{"compound": "Mn4O3", "space_group": "P-42m", "method": "r²SCAN", "computed direct gap E_g^dir [eV]": 1.41}
{"compound": "infinite-layer CaCuO2", "method": "HSE", "computed direct gap E_g^dir [eV]": 3.09, "mass density [g cm⁻³]": 4.79}
{"compound": "ThOF2", "space_group": "P63/mmc", "method": "HSE", "computed direct gap E_g^dir [eV]": 7.19, "mass density [g cm⁻³]": 9.19, "formation energy ΔE_cp relative to the most competing phases [meV atom⁻¹]": 46, "experiment": "ThOF2 (phase not stated): density 9.1 g/cm³"}
{"compound": "ZnTaO3F", "space_group": "Pc", "method": "HSE", "computed direct gap E_g^dir [eV]": 5.31}
{"compound": "Be2GaAsTe2", "space_group": "P3m1", "method": "HSE", "computed direct gap E_g^dir [eV]": 2.00}
{"compound": "Li3NiSbO5", "space_group": "P-1", "method": "r²SCAN+U", "computed direct gap E_g^dir [eV]": 3.43}
{"compound": "Li2Si2Se5", "space_group": "P21", "method": "HSE", "computed direct gap E_g^dir [eV]": 3.25}
{"compound": "KLiNiP2", "space_group": "Cmcm", "method": "HSE", "computed direct gap E_g^dir [eV]": 1.57}
{"compound": "RbNaO", "space_group": "R-3m", "method": "HSE", "computed direct gap E_g^dir [eV]": 2.17}
{"compound": "Pb2BiTe4", "space_group": "R-3m", "method": "r²SCAN+rVV10", "computed direct gap E_g^dir [eV]": 0.59}
{"compound": "NaLiMg2F6", "space_group": "R3", "method": "HSE", "computed direct gap E_g^dir [eV]": 9.61}
{"compound": "Tl2P2S6", "space_group": "Immm", "method": "r²SCANh", "computed direct gap E_g^dir [eV]": 2.69, "mass density [g cm⁻³]": 4.29, "formation energy ΔE_cp relative to the most competing phases [meV atom⁻¹]": -40}